| formula | space group | case | theory | remark | result |
|---|---|---|---|---|---|
| Be2Si2P3Sb | C2, No. 5 | - | N12 | - | formation energy from the elements -0.20 eV/atom |
| AuInSn2 | P4/mmm | - | DFT (LDA) | doubtful: it includes the strain energy of another functional's geometry | formation energy from the elements -0.04 eV/atom |
| Ba2AsCl | P4/mmm, No. 123 | - | DFT-HSE06 | - | computed min. direct gap 0.397 eV |
| antiperovskite tetramanganese nitride | Pm-3m, No. 221 | at a pressure of 12 GPa | PBEsol+DMFT | - | largest local d moment surviving at long times in the paramagnet 3.682 μ_B; maximum short-time (τ = 0) d-shell moment 3.815 μ_B |
| Ti2MoCu | Fm-3m, No. 225 | - | DFT-r2SCAN | - | ρ(300 K) 17.5 uOhm cm |
| PdAg | P-6m2, No. 187 | - | DFT-r2SCAN | - | volume 16.0 A^3/atom |
| Ga2AlPAs2 | I-4m2 | -0.8% biaxial strain in the (001) plane | DFT-HSE06 | - | computed energy gap 2.09 eV |
| Zr2Ir3Cd2 | R-3m, No. 166 | -2.4% uniaxial deformation along [1-100] | HSEsol | - | computed energy gap 0.00 eV |
| Cd2SSe | P-4m2 | - | PET-MAD-S 1.6 (machine-learned potential) | - | volume 27.0 A^3/atom |
| Rb3ScAl2Sb3H3 | R3, No. 146 | - | DFT-PBEsol | - | volume 27.5 A^3/atom |
| MgZn4Se2Te3 | I-4m2, No. 119 | -1.2% uniaxial deformation along [001] | DFT-r2SCAN | - | elastic strain energy 0.478 meV/atom; tension-positive uniaxial stress -0.467 GPa |
| La6Te4SO | C2/m, No. 12 | at a pressure of 2 GPa | DFT-r2SCAN | without LO-TO splitting | maximum zone-center phonon frequency (no LO-TO splitting) 269 cm-1 |
| LiNaNb2O6 | Pmm2, No. 25 | - | HISS | - | computed energy gap 3.98 eV |
| SrCa3S4 | P4/mmm, No. 123 | - | DFT-r2SCAN | doubtful | conduction-band effective mass 0.42 m0 |
| Zn2Hg2SeTe3 | P3m1, No. 156 | biaxially strained by -2.4% in the (10-10) plane | DFT-r2SCAN | without LO-TO splitting | maximum zone-center phonon frequency (no LO-TO splitting) 194 cm-1 |
| Sc4AsSe3 | Cmmm, No. 65 | biaxially strained by +1% in the (001) plane | r2SCAN+rVV10 | - | computed energy gap 0.00 eV |
| In3Ga2As5 | I-4m2, No. 119 | - | DFT-r2SCAN | - | formation energy from the elements -0.39 eV/atom |
| Mg2ZrAu4Ge | P4/mmm, No. 123 | - | r2SCAN+SOC | - | volume 18.2 A^3/atom |
| Cs2CaTeS | Ima2, No. 46 | - | DFT-PBEsol | - | computed energy gap 2.19 eV |
| Li4PbSb2 | R-3m | - | PET-MAD-S 1.6 (machine-learned potential) | - | bulk modulus 33 GPa |
| Ba2SrCaS4 | P2/m, No. 10 | - | DFT-HSE06 | doubtful: it includes the strain energy of another functional's geometry | formation energy from the elements -2.26 eV/atom |
| BaRuIrGe2 | F222, No. 22 | - | HISS | - | near-Fermi-level density of states (DOS, window half-width ≈ 0.4 eV) 0.279 states/eV per atom |
| NbNiCuAl | P-6m2, No. 187 | - | optB88-vdW | - | volume 14.0 A^3/atom |
| Mo3C2 | R-3c | - | vdW-DF3-opt2 | - | volume 11.7 A^3/atom |
| InY4Ga3 | P4/mmm, No. 123 | - | PET-OMat-S (machine-learned potential) | - | volume 23.9 A^3/atom |
| GaAlBP3 | Imm2, No. 44 | - | rSCAN | - | computed min. direct gap 1.063 eV |
| SrGeBr6 | Fm-3m, No. 225 | - | DFT-HSE06 | doubtful | directional harmonic mean hole mass ⟨1/m_h*⟩⁻¹ 1.611 m0 |
| Rh2PtInB | P4/mmm | - | DFT-PBEsol | - | softest optical mode frequency at q = 0 (negative if unstable) 86.14 cm-1 |
| Al2SbAs | P4/mmm, No. 123 | - | OFR2 | doubtful: the cell and its end members may not have kept one structure | mixing energy relative to AlAs and AlSb in the Fm-3m structure 65.00 meV/atom |
| CaZrSe2 | P63/mmc, No. 194 | - | DFT-PBEsol | - | computed energy gap 0.00 eV |
| SnSc2Se4 | R-3m, No. 166 | - | evGW@r2SCAN | - | computed energy gap 1.89 eV |
| CoSnSi | P21/m, No. 11 | - | DFT-HSE06 | - | volume 15.3 A^3/atom |